Simulation summary

| Crystal | System | Theory | Remark | Impurity segregation energy at its preferred segregation site, relative to its preferred site in bulk rhodium (negative if bound) [eV] |
|---|---|---|---|---|
| P-doped Σ3 (112)[11̄0] symmetric tilt grain boundary of fcc Rh | 1.41 solute atoms/nm² | RPBE | the same calculation in r2SCAN missed its lab check | -1.40 |